Relaxed structures from a DFT study of CH2CH(CH)O adsorbed on Rh(100)

They can include metastable forms and reference structures, such as a clean host or a free molecule. Learned potentials proposed many of the starting structures, and made any amorphous part.

A slab (C3H4ORh80), relaxed in rev-vdW-DF2 with the first 48 atoms held:
88
Lattice="10.7803 0 0 0 10.7803 0 0 0 25" pbc="T T F"
Rh 0 0 6
Rh 2.695 0 6
Rh 5.39 0 6
Rh 8.085 0 6
Rh 0 2.695 6
Rh 2.695 2.695 6
Rh 5.39 2.695 6
Rh 8.085 2.695 6
Rh 0 5.39 6
Rh 2.695 5.39 6
Rh 5.39 5.39 6
Rh 8.085 5.39 6
Rh 0 8.085 6
Rh 2.695 8.085 6
Rh 5.39 8.085 6
Rh 8.085 8.085 6
Rh 1.347 1.347 7.906
Rh 4.043 1.347 7.906
Rh 6.738 1.347 7.906
Rh 9.433 1.347 7.906
Rh 1.347 4.043 7.906
Rh 4.043 4.043 7.906
Rh 6.738 4.043 7.906
Rh 9.433 4.043 7.906
Rh 1.347 6.738 7.906
Rh 4.043 6.738 7.906
Rh 6.738 6.738 7.906
Rh 9.433 6.738 7.906
Rh 1.347 9.433 7.906
Rh 4.043 9.433 7.906
Rh 6.738 9.433 7.906
Rh 9.433 9.433 7.906
Rh 0 0 9.811
Rh 2.695 0 9.811
Rh 5.39 0 9.811
Rh 8.085 0 9.811
Rh 0 2.695 9.811
Rh 2.695 2.695 9.811
Rh 5.39 2.695 9.811
Rh 8.085 2.695 9.811
Rh 0 5.39 9.811
Rh 2.695 5.39 9.811
Rh 5.39 5.39 9.811
Rh 8.085 5.39 9.811
Rh 0 8.085 9.811
Rh 2.695 8.085 9.811
Rh 5.39 8.085 9.811
Rh 8.085 8.085 9.811
Rh 4.05 1.339 11.742
Rh 6.74 1.343 11.743
Rh 9.436 1.343 11.735
Rh 1.35 1.354 11.739
Rh 1.351 4.041 11.733
Rh 4.048 4.026 11.746
Rh 6.736 4.032 11.727
Rh 9.437 4.044 11.723
Rh 1.346 6.729 11.724
Rh 4.044 6.733 11.73
Rh 6.74 6.741 11.724
Rh 9.431 6.737 11.723
Rh 1.344 9.422 11.716
Rh 4.057 9.434 11.748
Rh 6.728 9.445 11.742
Rh 9.427 9.432 11.73
Rh 8.111 2.705 13.541
Rh 5.399 5.401 13.543
Rh 2.676 8.057 13.539
Rh 5.396 8.061 13.548
Rh 10.778 8.082 13.549
Rh 0.006 10.772 13.546
Rh 8.091 10.773 13.55
Rh 0.008 2.697 13.553
Rh 2.711 2.674 13.628
Rh 5.414 2.788 13.61
Rh -0.001 5.391 13.55
Rh 2.689 5.382 13.554
Rh 8.089 5.392 13.55
Rh 8.086 8.083 13.554
Rh 2.663 10.745 13.594
Rh 5.392 10.692 13.799
O 5.462 1.489 15.176
C 3.853 10.642 15.182
C 3.172 2.291 15.64
C 4.19 1.186 15.839
H 3.781 9.755 15.83
H 2.214 2.018 16.11
H 3.533 3.242 16.064
H 4.433 1.069 16.917

A slab (C3H4ORh80), relaxed in rev-vdW-DF2 with the first 48 atoms held:
88
Lattice="10.7803 0 0 0 10.7803 0 0 0 25" pbc="T T F"
Rh 0 0 6
Rh 2.695 0 6
Rh 5.39 0 6
Rh 8.085 0 6
Rh 0 2.695 6
Rh 2.695 2.695 6
Rh 5.39 2.695 6
Rh 8.085 2.695 6
Rh 0 5.39 6
Rh 2.695 5.39 6
Rh 5.39 5.39 6
Rh 8.085 5.39 6
Rh 0 8.085 6
Rh 2.695 8.085 6
Rh 5.39 8.085 6
Rh 8.085 8.085 6
Rh 1.347 1.347 7.906
Rh 4.043 1.347 7.906
Rh 6.738 1.347 7.906
Rh 9.433 1.347 7.906
Rh 1.347 4.043 7.906
Rh 4.043 4.043 7.906
Rh 6.738 4.043 7.906
Rh 9.433 4.043 7.906
Rh 1.347 6.738 7.906
Rh 4.043 6.738 7.906
Rh 6.738 6.738 7.906
Rh 9.433 6.738 7.906
Rh 1.347 9.433 7.906
Rh 4.043 9.433 7.906
Rh 6.738 9.433 7.906
Rh 9.433 9.433 7.906
Rh 0 0 9.811
Rh 2.695 0 9.811
Rh 5.39 0 9.811
Rh 8.085 0 9.811
Rh 0 2.695 9.811
Rh 2.695 2.695 9.811
Rh 5.39 2.695 9.811
Rh 8.085 2.695 9.811
Rh 0 5.39 9.811
Rh 2.695 5.39 9.811
Rh 5.39 5.39 9.811
Rh 8.085 5.39 9.811
Rh 0 8.085 9.811
Rh 2.695 8.085 9.811
Rh 5.39 8.085 9.811
Rh 8.085 8.085 9.811
Rh 1.346 1.344 11.742
Rh 4.041 1.349 11.727
Rh 6.735 1.353 11.73
Rh 1.352 4.041 11.723
Rh 4.044 4.044 11.723
Rh 6.735 4.045 11.727
Rh 9.432 4.039 11.731
Rh 1.353 6.736 11.723
Rh 4.043 6.739 11.731
Rh 6.732 6.733 11.727
Rh 9.432 6.738 11.734
Rh 4.038 9.426 11.736
Rh 6.734 9.428 11.736
Rh 9.428 9.435 11.736
Rh 9.446 1.335 11.764
Rh 1.331 9.442 11.759
Rh 5.387 0.002 13.546
Rh 8.079 2.703 13.549
Rh 0.007 5.387 13.544
Rh 8.079 5.385 13.547
Rh 0.02 0.02 13.635
Rh 2.714 0.004 13.553
Rh 8.045 0.004 13.593
Rh 0.012 2.723 13.553
Rh 2.702 2.703 13.552
Rh 5.389 2.7 13.552
Rh 2.692 5.392 13.553
Rh 5.392 5.392 13.554
Rh 2.688 8.075 13.555
Rh 5.397 8.076 13.554
Rh 8.105 8.095 13.638
Rh 10.757 8.06 13.644
C 9.432 8.343 15.162
O 10.612 10.454 15.534
C 8.21 10.518 15.645
H 9.407 7.469 15.838
C 9.473 9.692 15.892
H 7.308 10.026 16.038
H 8.316 0.75 16.071
H 9.576 9.5 16.986

A slab (C3H4ORh80), relaxed in rev-vdW-DF2 with the first 48 atoms held:
88
Lattice="10.7803 0 0 0 10.7803 0 0 0 25" pbc="T T F"
Rh 0 0 6
Rh 2.695 0 6
Rh 5.39 0 6
Rh 8.085 0 6
Rh 0 2.695 6
Rh 2.695 2.695 6
Rh 5.39 2.695 6
Rh 8.085 2.695 6
Rh 0 5.39 6
Rh 2.695 5.39 6
Rh 5.39 5.39 6
Rh 8.085 5.39 6
Rh 0 8.085 6
Rh 2.695 8.085 6
Rh 5.39 8.085 6
Rh 8.085 8.085 6
Rh 1.347 1.347 7.906
Rh 4.043 1.347 7.906
Rh 6.738 1.347 7.906
Rh 9.433 1.347 7.906
Rh 1.347 4.043 7.906
Rh 4.043 4.043 7.906
Rh 6.738 4.043 7.906
Rh 9.433 4.043 7.906
Rh 1.347 6.738 7.906
Rh 4.043 6.738 7.906
Rh 6.738 6.738 7.906
Rh 9.433 6.738 7.906
Rh 1.347 9.433 7.906
Rh 4.043 9.433 7.906
Rh 6.738 9.433 7.906
Rh 9.433 9.433 7.906
Rh 0 0 9.811
Rh 2.695 0 9.811
Rh 5.39 0 9.811
Rh 8.085 0 9.811
Rh 0 2.695 9.811
Rh 2.695 2.695 9.811
Rh 5.39 2.695 9.811
Rh 8.085 2.695 9.811
Rh 0 5.39 9.811
Rh 2.695 5.39 9.811
Rh 5.39 5.39 9.811
Rh 8.085 5.39 9.811
Rh 0 8.085 9.811
Rh 2.695 8.085 9.811
Rh 5.39 8.085 9.811
Rh 8.085 8.085 9.811
Rh 1.356 1.338 11.715
Rh 9.429 1.346 11.741
Rh 4.048 1.353 11.735
Rh 6.746 1.363 11.739
Rh 4.04 4.04 11.734
Rh 6.745 4.047 11.748
Rh 9.425 4.035 11.742
Rh 1.337 4.053 11.735
Rh 1.327 6.722 11.749
Rh 4.036 6.74 11.723
Rh 6.743 6.732 11.733
Rh 9.429 6.74 11.735
Rh 1.351 9.425 11.72
Rh 4.043 9.435 11.722
Rh 6.733 9.437 11.722
Rh 9.43 9.438 11.728
Rh 2.681 2.688 13.549
Rh 5.37 5.403 13.542
Rh 0.002 8.094 13.548
Rh 8.073 8.108 13.541
Rh 0.015 10.762 13.537
Rh 2.696 10.778 13.55
Rh 0.025 2.675 13.581
Rh 5.379 2.69 13.556
Rh 2.699 5.393 13.553
Rh 8.04 5.426 13.597
Rh 2.694 8.087 13.552
Rh 5.385 8.09 13.551
Rh 5.39 10.776 13.553
Rh 8.081 10.774 13.554
Rh 0.046 5.379 13.654
Rh 8.022 2.667 13.794
C 9.643 2.707 15.16
O 9.364 5.161 15.16
C 7.669 3.522 15.727
H 9.708 1.829 15.825
H 6.942 4.349 15.764
C 9.132 3.937 15.872
H 7.38 2.704 16.401
H 9.516 4.087 16.901

A slab (C3H4ORh80), relaxed in rev-vdW-DF2 with the first 48 atoms held:
88
Lattice="10.7803 0 0 0 10.7803 0 0 0 25" pbc="T T F"
Rh 0 0 6
Rh 2.695 0 6
Rh 5.39 0 6
Rh 8.085 0 6
Rh 0 2.695 6
Rh 2.695 2.695 6
Rh 5.39 2.695 6
Rh 8.085 2.695 6
Rh 0 5.39 6
Rh 2.695 5.39 6
Rh 5.39 5.39 6
Rh 8.085 5.39 6
Rh 0 8.085 6
Rh 2.695 8.085 6
Rh 5.39 8.085 6
Rh 8.085 8.085 6
Rh 1.347 1.347 7.906
Rh 4.043 1.347 7.906
Rh 6.738 1.347 7.906
Rh 9.433 1.347 7.906
Rh 1.347 4.043 7.906
Rh 4.043 4.043 7.906
Rh 6.738 4.043 7.906
Rh 9.433 4.043 7.906
Rh 1.347 6.738 7.906
Rh 4.043 6.738 7.906
Rh 6.738 6.738 7.906
Rh 9.433 6.738 7.906
Rh 1.347 9.433 7.906
Rh 4.043 9.433 7.906
Rh 6.738 9.433 7.906
Rh 9.433 9.433 7.906
Rh 0 0 9.811
Rh 2.695 0 9.811
Rh 5.39 0 9.811
Rh 8.085 0 9.811
Rh 0 2.695 9.811
Rh 2.695 2.695 9.811
Rh 5.39 2.695 9.811
Rh 8.085 2.695 9.811
Rh 0 5.39 9.811
Rh 2.695 5.39 9.811
Rh 5.39 5.39 9.811
Rh 8.085 5.39 9.811
Rh 0 8.085 9.811
Rh 2.695 8.085 9.811
Rh 5.39 8.085 9.811
Rh 8.085 8.085 9.811
Rh 1.354 1.348 11.722
Rh 4.065 1.333 11.739
Rh 6.74 1.346 11.738
Rh 9.428 1.341 11.734
Rh 1.347 4.044 11.721
Rh 4.038 4.038 11.714
Rh 6.742 4.041 11.724
Rh 9.434 4.047 11.726
Rh 1.347 6.739 11.727
Rh 4.052 6.741 11.721
Rh 6.737 6.732 11.723
Rh 9.422 6.753 11.734
Rh 1.355 9.43 11.73
Rh 4.064 9.435 11.737
Rh 6.747 9.429 11.749
Rh 9.429 9.441 11.757
Rh 0.056 0.02 13.542
Rh 2.702 0.002 13.548
Rh 0.009 2.707 13.549
Rh 2.697 2.697 13.549
Rh 5.385 2.712 13.542
Rh 8.094 2.715 13.54
Rh 0.002 5.386 13.549
Rh 2.696 5.387 13.548
Rh 5.384 5.365 13.535
Rh 8.087 5.394 13.544
Rh 0.023 8.065 13.546
Rh 2.697 8.077 13.544
Rh 5.331 0.009 13.634
Rh 5.344 8.033 13.612
Rh 8.204 0.071 13.72
Rh 8.108 8.045 13.741
C 8.653 9.454 15.122
O 6.716 10.706 15.18
C 6.676 8.228 15.396
H 5.529 8.293 15.508
H 9.587 9.421 15.703
C 7.314 9.544 15.821
H 6.973 7.386 16.038
H 7.301 9.728 16.913
